Calculated properties

When NaAg$_{2}$ICl$_{6}$ (P1) is calculated with r2SCAN+rVV10, the EFG tensor eigenvalue V$_{zz}$ for Na is -1.23 ×10²¹ V/m², the Na quadrupolar asymmetry parameter η$_{Q}$ is 0.48, the absolute value of eQV_zz/h at the sodium nucleus is 3.10 MHz, the maximum sodium nuclear quadrupole resonance (NQR) frequency is 1.61 MHz, the EFG tensor eigenvalue V$_{zz}$ for I is -171 ×10²¹ V/m² and the I quadrupolar asymmetry parameter η$_{Q}$ is 0.08. When the cesium calcium uranium selenide Cs₃Ca₂USe₆ (C2/m, no. 12) is calculated with r2SCAN+rVV10, the EFG tensor eigenvalue V$_{zz}$ for Ca is 0.77 ×10²¹ V/m², the Ca quadrupolar asymmetry parameter η$_{Q}$ is 0.28, the absolute value of eQV_zz/h at the calcium nucleus is 0.757 MHz and the maximum calcium nuclear quadrupole resonance (NQR) frequency is 0.161 MHz. When Mg3HfZn4 (I4/mmm) is calculated with r2SCAN, the EFG tensor eigenvalue V$_{zz}$ for Hf is -10.9 ×10²¹ V/m², the Hf quadrupolar asymmetry parameter η$_{Q}$ is 0.00, the absolute value of eQV_zz/h at the hafnium nucleus is 888 MHz, the maximum hafnium nuclear quadrupole resonance (NQR) frequency is 190 MHz, the EFG tensor eigenvalue V$_{zz}$ for Zn is -2.78 ×10²¹ V/m² and the Zn quadrupolar asymmetry parameter η$_{Q}$ is 0.76. We ran r2SCAN on Ti$_{3}$TaC$_{2}$ (R-3m) and found that its EFG tensor eigenvalue V$_{zz}$ for Ti is 0.79 ×10²¹ V/m², its Ti quadrupolar asymmetry parameter η$_{Q}$ is 0.52, its absolute value of eQV_zz/h at the titanium nucleus is 4.72 MHz, its maximum titanium nuclear quadrupole resonance (NQR) frequency is 0.984 MHz, its EFG tensor eigenvalue V$_{zz}$ for Ta is -2.18 ×10²¹ V/m² and its Ta quadrupolar asymmetry parameter η$_{Q}$ is 0.00. We ran r2SCAN+rVV10 on C3H10NO5P (P21/c) and found that its EFG tensor eigenvalue V$_{zz}$ for P is -1.12 ×10²¹ V/m², its P quadrupolar asymmetry parameter η$_{Q}$ is 0.97, its EFG tensor eigenvalue V$_{zz}$ for N is 3.16 ×10²¹ V/m², its N quadrupolar asymmetry parameter η$_{Q}$ is 0.10, its absolute value of eQV_zz/h at the nitrogen nucleus is 1.56 MHz and its maximum nitrogen nuclear quadrupole resonance (NQR) frequency is 1.21 MHz. We ran r2SCAN+U+rVV10 on Tutton salt (NH$_{4}$)$_{2}$Be$_{2}$NiF$_{8}$·6H$_{2}$O and found that its EFG tensor eigenvalue V$_{zz}$ for N is -0.38 ×10²¹ V/m², its N quadrupolar asymmetry parameter η$_{Q}$ is 0.15, its absolute value of eQV_zz/h at the nitrogen nucleus is 0.186 MHz, its maximum nitrogen nuclear quadrupole resonance (NQR) frequency is 0.146 MHz, its EFG tensor eigenvalue V$_{zz}$ for Be is -0.06 ×10²¹ V/m² and its Be quadrupolar asymmetry parameter η$_{Q}$ is 0.60. We ran r2SCAN on Ca$_{2}$RuZn$_{6}$ (P-3m1) and found that its EFG tensor eigenvalue V$_{zz}$ for Ca is 1.67 ×10²¹ V/m², its Ca quadrupolar asymmetry parameter η$_{Q}$ is 0.00, its absolute value of eQV_zz/h at the calcium nucleus is 1.65 MHz, its maximum calcium nuclear quadrupole resonance (NQR) frequency is 0.353 MHz, its EFG tensor eigenvalue V$_{zz}$ for Ru is 1.15 ×10²¹ V/m² and its Ru quadrupolar asymmetry parameter η$_{Q}$ is 0.00. We ran r2SCAN on BaRh$_{4}$As$_{12}$ (Im-3) and found that its EFG tensor eigenvalue V$_{zz}$ for Ba is 0.00 ×10²¹ V/m², its EFG tensor eigenvalue V$_{zz}$ for Rh is -1.66 ×10²¹ V/m², its Rh quadrupolar asymmetry parameter η$_{Q}$ is 0.00, its EFG tensor eigenvalue V$_{zz}$ for As is -11.7 ×10²¹ V/m², its As quadrupolar asymmetry parameter η$_{Q}$ is 0.47 and its absolute value of eQV_zz/h at the arsenic nucleus is 87.6 MHz. We ran r2SCAN on InGa$_{2}$Sn$_{4}$ (Cmmm) and found that its EFG tensor eigenvalue V$_{zz}$ for In is 12.3 ×10²¹ V/m², its In quadrupolar asymmetry parameter η$_{Q}$ is 0.86, its absolute value of eQV_zz/h at the indium nucleus is 230 MHz, its maximum indium nuclear quadrupole resonance (NQR) frequency is 35.8 MHz, its EFG tensor eigenvalue V$_{zz}$ for Ga is 3.04 ×10²¹ V/m² and its Ga quadrupolar asymmetry parameter η$_{Q}$ is 0.51. We ran r2SCAN on Sc$_{2}$Mn$_{17}$C$_{2}$ (C2/m) and found that its EFG tensor eigenvalue V$_{zz}$ for Sc is 3.11 ×10²¹ V/m², its Sc quadrupolar asymmetry parameter η$_{Q}$ is 0.81, its absolute value of eQV_zz/h at the scandium nucleus is 16.5 MHz, its maximum scandium nuclear quadrupole resonance (NQR) frequency is 3.30 MHz, its EFG tensor eigenvalue V$_{zz}$ for C is 1.21 ×10²¹ V/m² and its C quadrupolar asymmetry parameter η$_{Q}$ is 0.74. We ran r2SCAN+rVV10 on NaAc$_{5}$S$_{8}$ (I-4) and found that its EFG tensor eigenvalue V$_{zz}$ for Na is 0.55 ×10²¹ V/m², its Na quadrupolar asymmetry parameter η$_{Q}$ is 0.00, its absolute value of eQV_zz/h at the sodium nucleus is 1.37 MHz and its maximum sodium nuclear quadrupole resonance (NQR) frequency is 0.686 MHz. We ran r2SCAN+U on AgCu$_{3}$Mn$_{4}$O$_{12}$ (Im-3) and found that its EFG tensor eigenvalue V$_{zz}$ for Ag is 0.00 ×10²¹ V/m², its EFG tensor eigenvalue V$_{zz}$ for Cu is -9.50 ×10²¹ V/m², its Cu quadrupolar asymmetry parameter η$_{Q}$ is 0.12, its absolute value of eQV_zz/h at the copper nucleus is 50.5 MHz, its maximum copper nuclear quadrupole resonance (NQR) frequency is 25.3 MHz and its EFG tensor eigenvalue V$_{zz}$ for Mn is -0.21 ×10²¹ V/m².